Calculations on Cd(pyrazine)(triazine)NbOF5 with r2SCAN-D4 yield a BE of CO2 of 47.8 kJ mol⁻¹, a BE of C2H2 of 48.4 kJ mol⁻¹ and a binding energy E_bind for Xe of 30.7 kJ mol⁻¹.